Simulation summary

Formula, Space group, System, Method, Remark, Result
Ba4ZnO, Cmcm, (110) surface, "PET-MAD, on structures that it relaxed and DFT didn't", "on (110), N next to Ba, H to Ba and Zn", "energy of NH3's fragments side by side by a learned potential, which relaxed the structures -1.52 eV"
Ac2MoO6, I41/acd, -, HSE06, -, calculated least direct gap 4.07 eV